DFT results

r2SCAN meta-GGA predicts that a random solid solution of Sr3V0.5P1.5O8 (space group No. 166) has a mean nearest-neighbor V–O bond distance of 1.70 Å and a mean nearest-neighbor P–O bond distance of 1.55 Å.